First-principles data

According to HISS, BaCoS2O8 (space group C2/m) has a mean atomic volume of 14.1 Å³ per atom.
According to BEEF-vdW, AuPS2 (space group #6) has a B_0 of 17 GPa.